Compound, Symmetry, Case, Theory, DOS near E_F (about ±0.4 eV) [states/eV per atom]
Ta4NbV3C8, Pmm2, -, HISS, 0.284
Ni2AgTe3, P-3m1, "neutral Ag vacancy, 36-atom cell", TM, 0.389